wurtzite mercury sulfide / r2SCAN (remark: doubtful: it includes the strain energy of another functional's geometry) / energy relative to the zinc blende structure 1.77 meV/atom
HfTi3Mo2Pt2 [I4mm], +2.4% biaxial strain in the (110) plane, other dimensions held / PET-OMat-S (machine-learned potential) / lowest optical phonon at the zone centre (negative if imaginary) 58.76 cm⁻¹